Within optB88-vdW on rev-vdW-DF2 geometries, an ordered monolayer of the alcohol C12H26O (R-OH → RO* + ½ H2, R = dodecyl) on adsorbate-free Co(0001) surface (surface density 4.76 molecules per nm², 1 in each cell) (remark: not checked against measurements; uncertain by about 0.2 μB) is found to have a FM slab spin moment difference, coated minus uncoated of 0.1 μB per molecule.
An ordered monolayer of the thiol C6HF5S (R-SH → RS* + ½ H2, R = pentafluorophenyl) on adsorbate-free Ni(111) surface (surface density 2.75 molecules per nm², 1 in each cell) was studied in r2SCAN+rVV10 on rev-vdW-DF2 geometries (remark: not checked against measurements; uncertain by about 0.2 μB; a lower structure may have been missed), where its FM slab spin moment difference, coated minus uncoated equals -0.6 μB per molecule.